Calculated properties

wurtzite GaN (P63mc), As on N's site next to a vacancy of N, net spin 1 μB at charge +2 and 0 μB at charge +1; HISS (remark: one charge is never the lowest (negative U); such barriers missed their lab check, and real ones can be far lower); ΔE_b for electron capture, q = +2 (classical, from potential energy curves along the configuration coordinate) 1.47 eV; Marcus electron-capture barrier, q = +2 1.69 eV; Marcus barrier for hole capture in charge state +1 0.00 eV
cubic yttrium oxide (Ia-3), vanadium substituting for Y, on the Y site with 6 O neighbours at a mean 2.28 Å, net spin 1 μB at charge +1 and 2 μB at charge 0; HISS (remark: a real capture probably passes through an excited state; the carrier changes its orbital on the way; such barriers missed their lab check, and real ones can be far lower); ΔE_b for electron capture, q = +1 (classical, from potential energy curves along the configuration coordinate) 1.04 eV; Marcus electron-capture barrier, q = +1 1.07 eV
wurtzite AlN (P63mc), As on Al's site, net spin 1 μB at charge -1 and 0 μB at charge -2; r2SCAN (remark: one charge is never the lowest (negative U); such barriers missed their lab check, and real ones can be far lower); ΔE_b for electron capture, q = -1 (classical, from potential energy curves along the configuration coordinate) 0.00 eV; Marcus electron-capture barrier, q = -1 0.00 eV; Marcus barrier for hole capture in charge state -2 2.49 eV
4H-SiC (P63mc), Ge on Si's site next to a vacancy of C, on the hexagonal site of Si and the quasi-cubic site of C, net spin 0 μB at charge +2 and 1 μB at charge +1; HISS (remark: the carrier changes its orbital on the way; from an extrapolated curve; such barriers missed their lab check, and real ones can be far lower); ΔE_b for electron capture, q = +2 (classical, from potential energy curves along the configuration coordinate) 0.62 eV
m-hafnium oxide, La(Hf)-Cu(i) pair, net spin 1 μB at charge -1 and 0 μB at charge -2; DD-r²SCAN (remark: one charge is never the lowest (negative U); from an extrapolated curve; such barriers missed their lab check, and real ones can be far lower); ΔE_b for electron capture, q = -1 (classical, from potential energy curves along the configuration coordinate) 0.01 eV
β-Si3N4 (P63/m), Al on Si's site next to a vacancy of N, on the N site with 3 Si neighbours at a mean 1.73 Å, net spin 1 μB at charge +1 and 0 μB at charge 0; r2SCAN (remark: one charge is never the lowest (negative U); one charge would lose its carrier to a band; from an extrapolated curve; such barriers missed their lab check, and real ones can be far lower); ΔE_b for electron capture, q = +1 (classical, from potential energy curves along the configuration coordinate) 2.05 eV; Marcus electron-capture barrier, q = +1 2.45 eV; height of the crossing point above the initial-state minimum in the configuration coordinate diagram, hole capture at q = 0 0.37 eV; Marcus barrier for hole capture in charge state 0 0.37 eV
diamond cubic silicon (Fd-3m), Ge(Si)-Cu(i) pair, net spin 0 μB at charge +1 and 1 μB at charge 0; r2SCAN (remark: depends on the cell's size; such barriers missed their lab check, and real ones can be far lower); ΔE_b for electron capture, q = +1 (classical, from potential energy curves along the configuration coordinate) 0.41 eV; Marcus electron-capture barrier, q = +1 0.29 eV
α-quartz silica (P3221), Ge(Si)-Na(i) pair, net spin 0 μB at charge +1 and 1 μB at charge 0, in a metastable form at charge 0; DD-r²SCAN (remark: one charge is never the lowest (negative U); the carrier changes its orbital on the way; from an extrapolated curve; such barriers missed their lab check, and real ones can be far lower); ΔE_b for electron capture, q = +1 (classical, from potential energy curves along the configuration coordinate) 0.01 eV; Marcus electron-capture barrier, q = +1 0.01 eV; Marcus barrier for hole capture in charge state 0 2.31 eV
rutile TiO2 (P42/mnm), Pt on Ti's site, net spin 2 μB at charge +2 and 1 μB at charge +1; DD-r²SCAN (remark: the spin is unsure; depends on the cell's size; from an extrapolated curve; such barriers missed their lab check, and real ones can be far lower); ΔE_b for electron capture, q = +2 (classical, from potential energy curves along the configuration coordinate) 1.22 eV
monoclinic zirconia, Se(O), on the O site with 3 Zr neighbours at a mean 2.09 Å, net spin 0 μB at charge +2 and 1 μB at charge +1, in a metastable form at charge +2; r2SCAN (remark: it has rearranged away from the named sites; one charge is never the lowest (negative U); the host also self-traps holes; such barriers missed their lab check, and real ones can be far lower); height of the crossing point above the initial-state minimum in the configuration coordinate diagram, hole capture at q = +1 0.00 eV; Marcus barrier for hole capture in charge state +1 0.00 eV
c-indium oxide, C(O), net spin 1 μB at charge +3 and 0 μB at charge +2; HISS (remark: it has rearranged away from the named sites; a lower state was found; one charge is never the lowest (negative U); from an extrapolated curve; such barriers missed their lab check, and real ones can be far lower); ΔE_b for electron capture, q = +3 (classical, from potential energy curves along the configuration coordinate) 0.07 eV
rutile germanium dioxide (P42/mnm), Fe(Ge), net spin 2 μB at charge 0 and 3 μB at charge -1, in a metastable form at charge -1; DD-r²SCAN (remark: a lower electronic state was found; such barriers missed their lab check, and real ones can be far lower); ΔE_b for electron capture, q = 0 (classical, from potential energy curves along the configuration coordinate) 0.53 eV; Marcus electron-capture barrier, q = 0 0.65 eV; height of the crossing point above the initial-state minimum in the configuration coordinate diagram, hole capture at q = -1 0.28 eV; Marcus barrier for hole capture in charge state -1 0.20 eV
beta-gallium oxide, Os(Ga), on the Ga site with 6 O neighbours at a mean 2.00 Å, net spin 3 μB at charge +2 and 2 μB at charge +1; r2SCAN (remark: from an extrapolated curve; such barriers missed their lab check, and real ones can be far lower); ΔE_b for electron capture, q = +2 (classical, from potential energy curves along the configuration coordinate) 0.30 eV
zinc blende gallium arsenide (F-43m), Si(As)-v(As) pair, net spin 1 μB at charge -1 and 0 μB at charge -2, in a metastable form at charge -1; DD-r²SCAN (remark: one charge is never the lowest (negative U); the pair isn't bound at some charges; one vibration describes it poorly; such barriers missed their lab check, and real ones can be far lower); ΔE_b for electron capture, q = -1 (classical, from potential energy curves along the configuration coordinate) 0.04 eV; Marcus electron-capture barrier, q = -1 0.02 eV; Marcus barrier for hole capture in charge state -2 0.12 eV
boron nitride (BN) (F-43m), N(B), net spin 0 μB at charge 0 and 1 μB at charge -1; r2SCAN (remark: a lower electronic state was found; such barriers missed their lab check, and real ones can be far lower); ΔE_b for electron capture, q = 0 (classical, from potential energy curves along the configuration coordinate) 0.22 eV
theta-alumina, N(O), on the O site with 3 Al neighbours at a mean 1.83 Å, net spin 0 μB at charge +3 and 1 μB at charge +2; HISS (remark: it has rearranged away from the named sites; the same atoms are lower as another defect; a lower electronic state was found; the carrier changes its orbital on the way; one vibration describes it poorly; such barriers missed their lab check, and real ones can be far lower); height of the crossing point above the initial-state minimum in the configuration coordinate diagram, hole capture at q = +2 0.61 eV